Computed values

Calculations on a free-standing (111) film of 5 cation layers cut from polar orthorhombic (Pca21) ZrO2 (polar axis c, with 3 H2O taken up on each face per 46 Å² cell) with r2SCAN+rVV10 (remark: not checked against measurements; sensitive to the arrangement of H; the k-mesh can miss a band edge) yield an ionization energy (IE) of the surface toward which the polarization points of 5.30 eV, an IP on the negative side of the polarization of 7.03 eV, an electron affinity of the positive polar surface of 1.70 eV, a depth of the conduction band minimum below the vacuum level of the negative polar face of 3.43 eV and a calculated band gap (counting any surface states) of 3.59 eV. With r2SCAN+rVV10, we obtain for a free-standing (101) film of 12 cation layers cut from polar orthorhombic (Pca21) Hf0.5Zr0.5O2 (polar axis c, Hf and Zr in alternate planes, bare) (remark: not checked against measurements; it may have no barrier to the lower form; only metastable; the k-mesh can miss a band edge) an ionization energy (IE) of the surface toward which the polarization points of 3.36 eV, an IP on the negative side of the polarization of 6.72 eV, an electron affinity of the positive polar surface of 1.83 eV, a depth of the conduction band minimum below the vacuum level of the negative polar face of 5.18 eV and a calculated band gap (counting any surface states) of 1.53 eV. With one-shot HSE06 on r2SCAN+rVV10 orbitals and geometries, we obtain for a free-standing (101) film of 8 cation layers cut from polar orthorhombic (Pca21) HfO2 (polar axis c, 1×2 cell, with 1 × (O²⁻ added on the positive face and O²⁻ taken off on the negative face) per 73 Å² cell) (remark: this method missed its lab check; the k-mesh can miss a band edge) an ionization energy (IE) from the bulk VBM at the face with positive polarization charge of 7.93 eV and a bulk-referenced IP on the negative side of the polarization of 7.30 eV.